Computed values

* Ti$_2$O$_3$ [Immm]: r²SCAN+U theoretical band gap 0.71 eV [expt.: Ti2O3 (phase not stated): band gap 0.2 eV (semiconducting phase below 390 K)]
* NbV$_5$C$_3$ [C2/m]: r2SCAN states at the Fermi level per eV per atom of its element (Nb 4d) 0.53, states at the Fermi level per eV per atom of its element (V 3d) 0.99, states at the Fermi level per eV per atom of its element (C 2p) 0.062
* Fr2TaOCl5 [I4mm]: HSE06 theoretical band gap 4.06 eV
* CaCu$_2$AlS$_4$ [I$\bar{4}$2m]: r2SCAN net magnetic moment 0.00 μB per atom
* K$_6$WP$_4$ [P6$_3$mc]: r²SCAN+rVV10 electron density of states mass 3.7 m_e, effective density of conduction states at 300 K 1.8e+20 per cm³, distance to the next conduction band 0.21 eV, hole mass 3.9 m_e, hole density of states mass 3.1 m_e, effective density of valence states at 300 K 1.3e+20 per cm³
* La$_3$Cu$_2$Al$_7$ [R$\bar{3}$m]: r2SCAN electrons per atom (filled shells, Al 3p) 2.2, band centre from the Fermi level (filled shells, Al 3p) -2.92 eV
* SrMg$_3$Cl$_8$ [R$\bar{3}$m]: r²SCAN+rVV10 mean Bader charge (Sr) 1.64 e, mean Bader charge (Mg) 1.74 e, mean Bader charge (Cl) -0.86 e
* Ca$_2$Pt$_3$O$_8$ [C2/m]: r2SCAN mean Bader basin volume (Ca) 12.7 Å³, mean Bader basin volume (Pt) 13.1 Å³, mean Bader basin volume (O) 13.2 Å³
* Ta$_2$Ru$_3$Ga [Cmmm]: r2SCAN permittivity at 633 nm (ε1) 19, permittivity at 633 nm (ε2) 21
* Zr$_2$Ni$_2$Si [C2/c]: r2SCAN formation energy -0.68 eV per atom
* Ca$_6$Ga$_5$ [Immm]: r2SCAN reflectance (450 nm) 52 %, reflectance (550 nm) 48 %, reflectance (633 nm) 61 %, reflectance (650 nm) 63 %
* Ag$_7$Te [Fm$\bar{3}$m]: r2SCAN bulk modulus 86 GPa
* Hf3Pd7 [C2/m]: r2SCAN colour CIELAB (L*) 75, colour CIELAB (a*) 0.00, colour CIELAB (b*) -2, colour CIELAB (C*) 2
* KNa2LaBr6 [R3]: r²SCAN+rVV10 mean Bader basin volume (K) 22.0 Å³, mean Bader basin volume (Na) 9.6 Å³, mean Bader basin volume (La) 22.2 Å³, mean Bader basin volume (Br) 44.1 Å³
* RbCaNpBr$_6$ [P$\bar{3}$1c], Mössbauer hyperfine parameters of 237Np: r2SCAN isomer shift against NpAl2 (Np) 29 mm/s
* C$_{14}$H$_9$BrN$_2$ [P2$_1$]: r²SCAN+rVV10 mean Bader basin volume (C) 10.2 Å³, mean Bader basin volume (H) 6.5 Å³, mean Bader basin volume (N) 15.4 Å³, mean Bader basin volume (Br) 34.1 Å³